DFT results

When inverse perovskite Sc3InN is calculated with LDA, the density of states within about 0.4 eV of the Fermi level is 0.461 states/eV per atom. When Nb_Mo in MoSi2 (Fmmm) ((110)-oriented, in-plane biaxial strain of +0.75%, 1 of 9 sites doped) is calculated with PBE, the density of states within about 0.4 eV of the Fermi level is 0.181 states/eV per atom.